First-principles data

Compound & Theory & Rh–Cl interatomic distance for the bond that reacts in the first reactant [Å] & Mayer's bond order for the reacting rhodium-chlorine bond in the first-listed reactant & Hirshfeld partial charge on the Rh atom of the first reactant [e] \\
\hline
insertion channel of the gas-phase SiHCl + RhCl(CO)$_{2}$ reaction leading to Rh(SiHCl$_{2}$)(CO)$_{2}$ & ωB97X-D3(BJ) & 2.24 & 0.84 & 0.27 \\